DFT results

crystal  system  method  remark  core-level Zr 3d5/2 binding-energy shift (relative to the substrate's own line) [eV]
clean m-ZrO2(-111)  surface Zr atom (bonded to 6 O, and to Br of the adsorbate; 0.8 Å below the adsorbate-free surface's top heavy atom) beside reacted Br2 (split into Br (on Zr) and Br (on O and Zr)), surface coverage 0.75 nm⁻²  HSE06 ΔSCF on r2SCAN+rVV10 geometries  its lab check passed, but had no case like this; other products may be lower; less sure for a transition metal in a compound  -0.11